First-principles data

[DFT (PBEsol)] Cs₃RbLi₂In₂Br₁₂ (R3m, no. 160): hole mass (harmonic mean over directions) = 1.150 m_e
[DFT (PBE)] BaNi₂GeAs (C2/m, no. 12), under uniaxial strain of -2% in the [010] direction: density of states within about 0.2 eV of the Fermi level = 0.709 states/eV per atom
[CHGNet 0.3.0 (machine-learned potential)] BiSbO4 (Cmmm), +1.6% uniaxial strain along [001]: energy relative to the unstrained cell = 1.785 meV/atom, uniaxial stress, positive in tension = 2.558 GPa
[MACE-MPA-0 (machine-learned potential)] FeCoPd2 (Fm-3m): lowest optical phonon at the zone centre (negative if imaginary) = 118.9 cm⁻¹
[DFT (r2SCAN)] PbSiGe₂ (P4̄m2, no. 115): lattice constant a = 4.154 Å, lattice constant c = 6.019 Å, density = 6.084 g/cm³, mean distance to the nearest neighbour = 2.513 Å, shortest distance from Ge to its first shell of neighbours = 2.457 Å, longest distance from Ge to its first shell of neighbours = 2.682 Å
[GW (G0W0 from PBE)] CsSnIBr₂ (P4/mmm, no. 123): calculated band gap = 1.0 eV; vs observed: CsSnIBr2 (phase not stated): optical gap 1.65 eV (Tauc plot)
[DFT (PBE)] Pd4Co2Si3 (Amm2): calculated band gap = 0.0 eV
[HSE06@PBE] ZnSn₅O₆ (P4mm, no. 99): calculated band gap = 1.0 eV